First-principles data

[ωB97X-D3(BJ)] gas-phase abstraction Sc(Me-amd)Cp2 + OH → Sc(CH3NC(CH2)NCH3)Cp2 + H2O, Me-amd: N,N'-dimethylacetamidinate: Hirshfeld charge on the Sc in the first product = 0.42 e, O-H distance (new bond in the second product) = 0.96 Å, O-H Mayer bond order (new bond in the second product) = 1.00, Hirshfeld charge on the O in the second product = -0.33 e
[ωB97X-D3(BJ)] Sc(N(CH3)2)3 + O → Sc(CH3NCH2)(N(CH3)2)2 + OH in the gas phase: Hirshfeld charge on the Sc in the first product = 0.60 e, O-H distance (new bond in the second product) = 0.98 Å, O-H Mayer bond order (new bond in the second product) = 0.99, Hirshfeld charge on the O in the second product = -0.17 e